{"compound": "stannite Cu2ZnGeS4", "space_group": "I-42m", "method": "r2SCAN", "theoretical density [g/cm3]": 4.40, "signed distance to the hull of all other phases (positive above) [meV atom⁻¹]": -1, "energy of cohesion [eV per atom]": 3.67, "lab value": "density = 4.354 g/cm³ (stannite, 300 K, X-ray)"}
{"compound": "ScAlCO", "space_group": "R-3m, No. 166", "method": "r2SCAN", "theoretical density [g/cm3]": 3.58, "signed distance to the hull of all other phases (positive above) [meV atom⁻¹]": 15, "energy of cohesion [eV per atom]": 6.43}
{"compound": "NdCo12B6", "space_group": "R-3m, No. 166", "method": "r2SCAN", "theoretical density [g/cm3]": 8.10, "signed distance to the hull of all other phases (positive above) [meV atom⁻¹]": -2, "N(EF) [per eV per atom]": 0.55}
{"compound": "barium chromate", "space_group": "I41/a, No. 88", "method": "r2SCAN", "theoretical density [g/cm3]": 4.48, "signed distance to the hull of all other phases (positive above) [meV atom⁻¹]": 28, "energy of cohesion [eV per atom]": 5.35, "lab value": "BaCrO4 (Pnma): density = 4.49 g/cm³ (powder, pigment)"}
{"compound": "Pb2Se5", "space_group": "P1, No. 1", "method": "r²SCAN+rVV10", "theoretical density [g/cm3]": 6.95, "signed distance to the hull of all other phases (positive above) [meV atom⁻¹]": 88, "energy of cohesion [eV per atom]": 3.11}
{"compound": "LiSbSe2", "space_group": "Pnma, No. 62", "method": "r²SCAN+rVV10", "theoretical density [g/cm3]": 4.75, "signed distance to the hull of all other phases (positive above) [meV atom⁻¹]": 7, "energy of cohesion [eV per atom]": 3.17}
{"compound": "Pb16Ti15TaO48", "space_group": "I4mm, No. 107", "method": "r2SCAN", "theoretical density [g/cm3]": 7.90, "signed distance to the hull of all other phases (positive above) [meV atom⁻¹]": 11, "energy of cohesion [eV per atom]": 5.78, "N(EF) [per eV per atom]": 0.09}
{"compound": "Ca3In2O6", "space_group": "Pbam, No. 55", "method": "r2SCAN", "theoretical density [g/cm3]": 5.06, "signed distance to the hull of all other phases (positive above) [meV atom⁻¹]": 55, "energy of cohesion [eV per atom]": 5.11}
{"compound": "Mn2CuAl3", "space_group": "Cmmm, No. 65", "method": "r2SCAN", "theoretical density [g/cm3]": 5.22, "signed distance to the hull of all other phases (positive above) [meV atom⁻¹]": 9, "energy of cohesion [eV per atom]": 3.81, "N(EF) [per eV per atom]": 0.30}
{"compound": "ScMg2Pt", "space_group": "Cmcm, No. 63", "method": "r2SCAN", "theoretical density [g/cm3]": 6.02, "signed distance to the hull of all other phases (positive above) [meV atom⁻¹]": 17, "energy of cohesion [eV per atom]": 3.98, "N(EF) [per eV per atom]": 0.50}
{"compound": "HoPdGa2", "space_group": "Cmcm", "method": "r2SCAN", "theoretical density [g/cm3]": 9.45, "signed distance to the hull of all other phases (positive above) [meV atom⁻¹]": -32, "N(EF) [per eV per atom]": 0.37}
{"compound": "LaBi3Te6", "space_group": "P21/m, No. 11", "method": "r2SCAN", "theoretical density [g/cm3]": 6.92, "signed distance to the hull of all other phases (positive above) [meV atom⁻¹]": 23, "energy of cohesion [eV per atom]": 3.09}
{"compound": "Zr3Sn", "space_group": "I-4, No. 82", "method": "r2SCAN", "theoretical density [g/cm3]": 6.93, "energy of cohesion [eV per atom]": 5.46, "N(EF) [per eV per atom]": 1.123}
{"compound": "Bi4Te3Se3", "space_group": "R3m, No. 160", "method": "r²SCAN+rVV10", "theoretical density [g/cm3]": 7.56, "signed distance to the hull of all other phases (positive above) [meV atom⁻¹]": 1, "energy of cohesion [eV per atom]": 2.95}
{"compound": "TcAl4", "space_group": "Cm, No. 8", "method": "r2SCAN", "theoretical density [g/cm3]": 4.53, "signed distance to the hull of all other phases (positive above) [meV atom⁻¹]": -10, "energy of cohesion [eV per atom]": 4.53, "N(EF) [per eV per atom]": 0.36, "lab value": "TcAl4 (phase not stated): density = 4.723 g/cm³ (X-ray)"}
{"compound": "Li2TiVO5", "space_group": "P4/nmm, No. 129", "method": "r²SCAN+U", "theoretical density [g/cm3]": 3.22, "signed distance to the hull of all other phases (positive above) [meV atom⁻¹]": 52}
{"compound": "TiNbC2", "space_group": "R-3m", "method": "r2SCAN", "theoretical density [g/cm3]": 6.38, "signed distance to the hull of all other phases (positive above) [meV atom⁻¹]": 25, "energy of cohesion [eV per atom]": 7.41, "N(EF) [per eV per atom]": 0.29}
{"compound": "Cd5SeS4", "space_group": "I-4m2, No. 119", "method": "r²SCAN+rVV10", "theoretical density [g/cm3]": 4.98, "signed distance to the hull of all other phases (positive above) [meV atom⁻¹]": 5, "energy of cohesion [eV per atom]": 2.93}
{"compound": "Sr3GeO5", "space_group": "I4/mcm, No. 140", "method": "r2SCAN", "theoretical density [g/cm3]": 5.19, "signed distance to the hull of all other phases (positive above) [meV atom⁻¹]": 24, "energy of cohesion [eV per atom]": 5.38}
{"compound": "AgNO3", "space_group": "R3c", "method": "r2SCAN", "theoretical density [g/cm3]": 4.49, "signed distance to the hull of all other phases (positive above) [meV atom⁻¹]": -62, "energy of cohesion [eV per atom]": 3.51, "lab value": "AgNO3 (orthorhombic, Pbca): density = 4352 kg/m³ (293 K)"}
{"compound": "L21 Pd2HfSn", "method": "r2SCAN", "theoretical density [g/cm3]": 12.03, "signed distance to the hull of all other phases (positive above) [meV atom⁻¹]": 59, "energy of cohesion [eV per atom]": 5.17, "N(EF) [per eV per atom]": 0.38}
{"compound": "W24Mo7Sn", "space_group": "Fm-3m", "method": "PBEsol", "theoretical density [g/cm3]": 17.17, "signed distance to the hull of all other phases (positive above) [meV atom⁻¹]": 50, "N(EF) [per eV per atom]": 0.38}
{"compound": "GeW6O18", "space_group": "Amm2", "method": "r2SCAN", "theoretical density [g/cm3]": 6.65, "signed distance to the hull of all other phases (positive above) [meV atom⁻¹]": 50, "energy of cohesion [eV per atom]": 6.30, "N(EF) [per eV per atom]": 0.18}
{"compound": "HfTa4Mo5", "space_group": "P4/mmm", "method": "r2SCAN", "theoretical density [g/cm3]": 13.56, "signed distance to the hull of all other phases (positive above) [meV atom⁻¹]": 41, "energy of cohesion [eV per atom]": 6.78, "N(EF) [per eV per atom]": 0.88}